Within r2SCAN meta-GGA, the recoil ejection of O from the surface of initially bare Cu(111), then modified (added O: 18.2 per nm²) (kick along the outward normal to the O atom, which has 3 O-Cu bonds to the surface and is outermost, 0.66 nm² cell at 0 K) is found to have a mean length of its O-Cu bonds to the surface before the kick of 1.82 Å, a pre-kick Bader charge of the kicked O of -1.06 e and an avg. Bader charge (bonded Cu neighbors, pre-kick) of 0.69 e.